According to HSE06, ordered BaZn0.5Cd1.5AlSi (space group No. 5) has a near-Fermi-level density of states (DOS, window half-width ≈ 0.4 eV) of 0.254 states/eV per atom.